Simulation summary

Hf$_2$GaAl [#38] by DFT-r2SCAN => Al quadrupolar coupling constant C$_Q$ (absolute value) 5.25 MHz, highest pure quadrupole resonance frequency of aluminum 1.51 MHz
CsRb$_2$AgF$_4$ [#63] by DFT-r2SCAN => Rb quadrupolar coupling constant C$_Q$ (absolute value) 5.87 MHz, highest pure quadrupole resonance frequency of rubidium 3.03 MHz, zz component of the Ag electric-field-gradient tensor in its principal axis system 1.80 ×10²¹ V/m², asymmetry parameter of the electric field gradient at Ag 0.96
MnAu6Zn2 [C2/m] by DFT-r2SCAN => Zn quadrupolar coupling constant C$_Q$ (absolute value) 7.56 MHz, highest pure quadrupole resonance frequency of zinc 2.25 MHz
PdPtCuSn [#119] by DFT-r2SCAN => Cu quadrupolar coupling constant C$_Q$ (absolute value) 16.8 MHz, highest pure quadrupole resonance frequency of copper 8.39 MHz, zz component of the Sn electric-field-gradient tensor in its principal axis system -5.74 ×10²¹ V/m², asymmetry parameter of the electric field gradient at Sn 0.00
Ca$_2$MgIr$_4$Ga$_3$ [#115] by DFT-r2SCAN => Mg quadrupolar coupling constant C$_Q$ (absolute value) 0.390 MHz, highest pure quadrupole resonance frequency of magnesium 0.117 MHz
Sc2CuN [Cmcm] by DFT-r2SCAN => N quadrupolar coupling constant C$_Q$ (absolute value) 0.254 MHz, highest pure quadrupole resonance frequency of nitrogen 0.223 MHz
Sr2Al3Sn [R-3m] by DFT-r2SCAN => Al quadrupolar coupling constant C$_Q$ (absolute value) 5.93 MHz, highest pure quadrupole resonance frequency of aluminum 1.61 MHz, zz component of the Sn electric-field-gradient tensor in its principal axis system 15.3 ×10²¹ V/m², asymmetry parameter of the electric field gradient at Sn 0.00
Ni$_3$CuZn$_4$ [#139] by DFT-r2SCAN => Zn quadrupolar coupling constant C$_Q$ (absolute value) 5.24 MHz, highest pure quadrupole resonance frequency of zinc 1.41 MHz
Sc$_3$CuZn$_2$ [#123] by DFT-r2SCAN => Zn quadrupolar coupling constant C$_Q$ (absolute value) 0.350 MHz, highest pure quadrupole resonance frequency of zinc 0.105 MHz
Mg$_6$GaAl [#38] by DFT-r2SCAN => Al quadrupolar coupling constant C$_Q$ (absolute value) 3.19 MHz, highest pure quadrupole resonance frequency of aluminum 0.881 MHz
Ca2CrO3(PO4) [Cm] by r²SCAN+U => Cr quadrupolar coupling constant C$_Q$ (absolute value) 29.7 MHz, highest pure quadrupole resonance frequency of chromium 15.6 MHz, zz component of the P electric-field-gradient tensor in its principal axis system 4.53 ×10²¹ V/m², asymmetry parameter of the electric field gradient at P 0.12
Rb$_2$KNiF$_6$ [#139] by r²SCAN+U => K quadrupolar coupling constant C$_Q$ (absolute value) 1.54 MHz, highest pure quadrupole resonance frequency of potassium 0.772 MHz, zz component of the Ni electric-field-gradient tensor in its principal axis system 15.9 ×10²¹ V/m², asymmetry parameter of the electric field gradient at Ni 0.00, Ni quadrupolar coupling constant C$_Q$ (absolute value) 62.4 MHz, highest pure quadrupole resonance frequency of nickel 31.2 MHz
BaPtGe [P213] by DFT-r2SCAN => Ge quadrupolar coupling constant C$_Q$ (absolute value) 46.5 MHz, highest pure quadrupole resonance frequency of germanium 7.75 MHz
As₂CsO₈Ta [C2/m] by DFT-r2SCAN => Ta quadrupolar coupling constant C$_Q$ (absolute value) 539 MHz, highest pure quadrupole resonance frequency of tantalum 110 MHz, zz component of the As electric-field-gradient tensor in its principal axis system -12.6 ×10²¹ V/m², asymmetry parameter of the electric field gradient at As 0.14, As quadrupolar coupling constant C$_Q$ (absolute value) 94.7 MHz, highest pure quadrupole resonance frequency of arsenic 47.5 MHz
Ti$_6$NbZn [#123] by DFT-r2SCAN => Zn quadrupolar coupling constant C$_Q$ (absolute value) 5.03 MHz, highest pure quadrupole resonance frequency of zinc 1.51 MHz
BaPdZn$_{11}$ [#12] by DFT-r2SCAN => Pd quadrupolar coupling constant C$_Q$ (absolute value) 16.8 MHz, highest pure quadrupole resonance frequency of palladium 4.87 MHz
C8H16N2O8S2 [P-1] by r²SCAN+rVV10 => S quadrupolar coupling constant C$_Q$ (absolute value) 40.1 MHz, highest pure quadrupole resonance frequency of sulfur 21.6 MHz
manganese metagermanate ilmenite by r²SCAN+U => Ge quadrupolar coupling constant C$_Q$ (absolute value) 7.34 MHz, highest pure quadrupole resonance frequency of germanium 1.22 MHz, zz component of the O electric-field-gradient tensor in its principal axis system -7.11 ×10²¹ V/m², asymmetry parameter of the electric field gradient at O 0.65, O quadrupolar coupling constant C$_Q$ (absolute value) 4.40 MHz, highest pure quadrupole resonance frequency of oxygen 1.23 MHz
C8H9NS [P21/c] by r²SCAN+rVV10 => S quadrupolar coupling constant C$_Q$ (absolute value) 30.4 MHz, highest pure quadrupole resonance frequency of sulfur 17.4 MHz
SrAlOsO$_6$ [#149] by DFT-r2SCAN => Al quadrupolar coupling constant C$_Q$ (absolute value) 0.554 MHz, highest pure quadrupole resonance frequency of aluminum 0.157 MHz, zz component of the O electric-field-gradient tensor in its principal axis system 6.00 ×10²¹ V/m², asymmetry parameter of the electric field gradient at O 0.82, O quadrupolar coupling constant C$_Q$ (absolute value) 3.71 MHz, highest pure quadrupole resonance frequency of oxygen 1.01 MHz
Bi$_2$GaSe$_4$Cl [#12] by r²SCAN+rVV10 => Ga quadrupolar coupling constant C$_Q$ (absolute value) 23.6 MHz, highest pure quadrupole resonance frequency of gallium 11.9 MHz, zz component of the Cl electric-field-gradient tensor in its principal axis system -7.31 ×10²¹ V/m², asymmetry parameter of the electric field gradient at Cl 0.42, Cl quadrupolar coupling constant C$_Q$ (absolute value) 14.4 MHz, highest pure quadrupole resonance frequency of chlorine 7.43 MHz
La$_2$ScCu$_2$ [#127] by DFT-r2SCAN => Sc quadrupolar coupling constant C$_Q$ (absolute value) 0.997 MHz, highest pure quadrupole resonance frequency of scandium 0.214 MHz, zz component of the Cu electric-field-gradient tensor in its principal axis system 6.70 ×10²¹ V/m², asymmetry parameter of the electric field gradient at Cu 0.40, Cu quadrupolar coupling constant C$_Q$ (absolute value) 35.6 MHz, highest pure quadrupole resonance frequency of copper 18.3 MHz
CsMoH$_2$Cl$_8$ [#2] by r²SCAN+U+rVV10 => Mo quadrupolar coupling constant C$_Q$ (absolute value) 6.55 MHz, highest pure quadrupole resonance frequency of molybdenum 1.85 MHz, zz component of the H electric-field-gradient tensor in its principal axis system 2.13 ×10²¹ V/m², asymmetry parameter of the electric field gradient at H 0.01, H quadrupolar coupling constant C$_Q$ (absolute value) 0.148 MHz, highest pure quadrupole resonance frequency of hydrogen 0.111 MHz
SrCa$_8$As$_6$ [#148] by r²SCAN+rVV10 => As quadrupolar coupling constant C$_Q$ (absolute value) 17.8 MHz, highest pure quadrupole resonance frequency of arsenic 10.0 MHz